Calculated properties

| compound | case | functional | remark | length of the newly formed Al-F bond in the product [Å] |
|---|---|---|---|---|
| hydroxylated (0001) surface of α-Al₂O₃ with a bridging OH density of 15.3 nm⁻² | etch step *Al + *OH + HF(g) + HF(g) → *Al-F + HF(g) + H2O(g) (HF turning OH into H2O, with a second HF as the proton's relay), periodic surface cell, 1.37 nm² in area | r2SCAN+rVV10 | a surface atom is also pulled from its site | 1.67 |